According to HSE06, BiAs₃O₆ in P-1, #2 has a volume per atom of 19 A^3/atom. According to r2SCAN, Ba2HfRuSiO3 in P4/nmm has a volume per atom of 18 A^3/atom. According to PBEsol, Na2O2 in P-62m has a bulk modulus B0 of 53 GPa. At the r2SCAN level, Ni₃Ta₇O₂₀ in C2/m, #12 shows a ρ of 8.59 g/cc, a decomposition energy (negative if stable) of 57 meV atom⁻¹ and a cohesive energy of the solid of 6.90 eV atom⁻¹. At the r2SCAN+rVV10 level, GdNb₂O₆ in P-1, #2 shows a shear modulus G of 56 GPa and a Young's modulus of 147 GPa. At the RPBE level, a Fe₅Co₉NiSi₅(0 1 0) slab in Imm2, #44 shows an Ead of H using RPBE of -0.58 eV, a RPBE-calculated adsorption energy E_ads for OH of -0.09 eV and an E_ads(H) − E_ads(OH) (RPBE) of -0.48 eV. At the HSE06 level, Sr23SiO24 in Cm shows a calculated electronic band gap of 2.3 eV. At the r2SCAN level, Ca₂CuNbO₆ in P2₁/c, #14 shows an E_f of -2.6 eV atom⁻¹.